## Mn3Sm2Sb4S12 [P-1]
r²SCAN results
antiferromagnetic ordering temperature in the absence of 4f moments: 59 K
minimum spin-wave velocity: 0.99 km s⁻¹

## PtIr3Rh3 [R-3], 193Ir Mössbauer spectroscopy
r²SCAN results
Mössbauer quadrupole splitting of iridium: -0.25 mm/s
iridium electric field gradient (V_zz): -1.45 ×10²¹ V/m²
asymmetry parameter of the electric field gradient at Ir: 0.93

## PdPt4Au4 [I4/mmm]
r²SCAN results
gold electric field gradient (V_zz): 1.02 ×10²¹ V/m²
asymmetry parameter of the electric field gradient at Au: 0.73
modulus of the gold nuclear quadrupole coupling e²Qq/h: 13.5 MHz
frequency of the uppermost Au NQR line: 7.33 MHz

## TiFeKS3 [Cmcm]
r2SCAN with spin–orbit coupling results
Fe orbital magnetic moment (spin quantization axis along a): 0.056 μB
m_orb(Fe) for M ∥ c: 0.053 μB

## film of cubic TmMg (111) on orthorhombic W2C (010)
r2SCAN+rVV10 results
interface separation energy: 4.43 J m⁻²
closest atomic contact across the interface: 2.18 Å
contact potential difference: -1.52 eV

## CoNi3Rh2 [C2/m]
r2SCAN with spin–orbit coupling results
Co orbital magnetic moment (spin quantization axis along [−0.01 0 1]): 0.085 μB
Rh orbital magnetic moment (spin quantization axis along [−0.01 0 1]): 0.046 μB
Co orbital magnetic moment (spin quantization axis along [1 0 0.37]): 0.107 μB
Rh orbital magnetic moment (spin quantization axis along [1 0 0.37]): 0.052 μB

## Pd2TbSi2 [I4/mmm]
r²SCAN results
hyperbolic bandwidth: 0.00 eV

## OsSnLi4O6 [C2]
HSE results
calculated bandgap energy: 1.81 eV

## InPt2Ti2Sb [I-42d], p-type transport
HSE06 with spin–orbit coupling results
thermopower at 600 K for a doping level of 1e+18 cm⁻³: 721 uV/K
thermopower at 600 K for a doping level of 1e+19 cm⁻³: 523 uV/K
thermopower at 600 K for a doping level of 1e+20 cm⁻³: 326 uV/K
thermopower at 600 K for a doping level of 1e+21 cm⁻³: 140 uV/K

## amorphous SnO2, Ag interstitial defect (Ag_i), mean value across sites, Fermi level pinned to the valence band edge, Ag reservoir: fcc metal
r²SCAN results
remark: the same calculation in HSE06 failed its lab check; a learned potential made the glass
defect formation energy E_f in the +3 charge state: -1.33 eV

## BiBrTe/MoS2 vdW heterojunction
r2SCAN+rVV10 with HSE06 band edges results
band offset CBM(top layer) − CBM(bottom layer): -0.493 eV

## 8H-zinc sulphide, p-type transport
r2SCAN with spin–orbit coupling results
thermopower at room temperature for a doping level of 1e+19 cm⁻³: 363 uV/K

## silver selenite (Ag2SeO3) [P21/c], Cd atom occupying an Ag lattice site (Cd_Ag), site multiplicity 4, Wyckoff letter e, coordinates 0.23 0.08 0.13
r2SCAN with HSE06 band edges results
(+/-) defect level below the bottom of the conduction band: 0.50 eV

## RhNi2Co [Pmm2]
r2SCAN with spin–orbit coupling results
m_orb(Rh) for M ∥ c: 0.057 μB
m_orb(Rh) for M ∥ b: 0.055 μB

## Ti0.8Ca0.2O1.8 in contact with Si
r2SCAN with hybrid band edges results
remark: a learned potential made the glass; this method failed its lab check
band offset CBM(insulator) − CBM(semiconductor): 0.286 eV

## BaPt2Si4 [I4/mmm]
r²SCAN results
asymmetry parameter of the electric field gradient at Si: 0.31

## film of tetragonal Cu2CdGeTe4 (110) on SiO2 (100) (I-42d)
r2SCAN+rVV10 results
interface separation energy: 0.39 J m⁻²
dipole-induced potential shift at the interface: -0.60 eV

## ScAgSe2 [P-3m1], Zr atom occupying a Sc lattice site (Zr_Sc)
DD-RSH-CAM results
remark: further charges may be stable
(+/0) defect level above the top of the valence band: 1.45 eV
(+/0) defect level below the bottom of the conduction band: 0.27 eV

## Fe4Y3B4C3 [I4/mmm]
r2SCAN with spin–orbit coupling results
m_orb(Fe) for M ∥ c: 0.045 μB
Fe orbital magnetic moment (spin quantization axis along a): 0.061 μB

## Ca8Rh3Au2 [Cmmm]
r²SCAN results
gold electric field gradient (V_zz): -4.24 ×10²¹ V/m²
asymmetry parameter of the electric field gradient at Au: 0.04
modulus of the gold nuclear quadrupole coupling e²Qq/h: 56.0 MHz
frequency of the uppermost Au NQR line: 28.0 MHz

## Bi2TeO6 [P21/c], Gd atom occupying a Bi lattice site (Gd_Bi), in equilibrium with the host's decomposition products
r2SCAN with HSE06 band edges results
formation energy (charge +1, Fermi level at VBM): -0.05 eV
formation energy (charge 0, Fermi level at VBM): 0.95 eV
formation energy (charge -1, Fermi level at VBM): 5.18 eV
formation energy (charge -2, Fermi level at VBM): 8.15 eV

## Sn2FeZr3Hf3 [P-62m]
r2SCAN with spin–orbit coupling results
m_orb(Hf) for M ∥ c: -0.009 μB
m_orb(Zr) for M ∥ c: 0.004 μB
m_orb(Fe) for M ∥ c: 0.033 μB
m_orb(Hf) for M ∥ b: -0.012 μB
m_orb(Zr) for M ∥ b: 0.003 μB

## Ruddlesden-Popper strontium orthotitanate, Al atom occupying a Ti lattice site (Al_Ti), growth conditions most conducive to defect formation
r2SCAN with HSE06 band edges results
remark: further charges may be stable
formation energy (charge 0, Fermi level at VBM): 0.78 eV
formation energy (charge -1, Fermi level at VBM): 1.64 eV

## In5Ni2Ti4 [P2/m]
r²SCAN results
paramagnetic Curie–Weiss temperature: 23 K